Q: What does HSE06 give for intermetallic Co2NiCuAl4 in Pmm2, No. 25?
A: The formation enthalpy is -0.44 eV atom⁻¹.

Task: estimate the PET-MAD-S 1.6 (machine-learned potential) result for intermetallic MgZrIn in P4/nmm, No. 129.
Answer: formation enthalpy -0.19 eV atom⁻¹

Q: What does optB88-vdW give for PbFeC2O6 in R-3m, No. 166 (remark: doubtful: it includes the strain energy of another functional's geometry)?
A: The formation enthalpy is -1.41 eV atom⁻¹.

Task: estimate the PBEsol result for LaZrC2 (lanthanum zirconium carbide) in R-3m, No. 166.
Answer: formation enthalpy -0.17 eV atom⁻¹